First-principles data

crystal, space group, theory, result
Ta₃W₂C₅, Immm, MACE-MPA-0 (machine-learned potential), "VRH shear modulus G 168.4 GPa; Young's modulus (Voigt–Reuss–Hill average) 439.3 GPa; Poisson's ratio (Hill) 0.304; longitudinal sound velocity v_l (polycrystalline) 6.371 km/s; speed of sound (shear waves, polycrystal) 3.378 km/s; θ_D from the mean sound velocity 506.6 K"
ordered InAl₀.₅Ga₂.₅BP₅, Cm, PET-OMat-S (machine-learned potential), VRH shear modulus G 44.27 GPa; Young's modulus (Voigt–Reuss–Hill average) 111.7 GPa; maximum zone-centre vibrational frequency of the computational cell 707.7 cm^-1; enthalpy of mixing ΔH_mix from the R3m end members InGa₃BP₅ and InAl₃BP₅ 0.494 meV atom⁻¹; Poisson's ratio (Hill) 0.262; empirically estimated Vickers hardness 6.685 GPa